magnesium chromium vanadium oxide MgCrVO$_{4}$ [Imma] | DFT-HSE06 | net magnetic moment μ 0.14 Bohr magnetons per atom